Calculations on the thallium tungsten oxide Tl3WO7 in Cmcm with DFT (r2SCAN) yield a resistivity times mean free path along worst axis of 609 ×10⁻¹⁶ Ω m².
With DFT (r2SCAN), we obtain for V4Si2C in Pbam a resistivity times mean free path along worst axis of 25.1 ×10⁻¹⁶ Ω m².